Computed values

According to DFT-r2SCAN, boron nitride [P63mc] (B4 structure, fully relaxed (pure) shear in the (10-10)[-12-10] system) has a bond distance r_B–N (bond with the largest elongation, shear strain 17.5%) of 1.673 Å, a bond distance r_B–N (bond with the largest elongation, shear strain 21%) of 1.716 Å, a bond distance r_B–N (bond with the largest elongation, shear strain 22.8%) of 1.754 Å and a bond distance r_B–N (bond with the largest elongation, shear strain 23.6%) of 1.788 Å.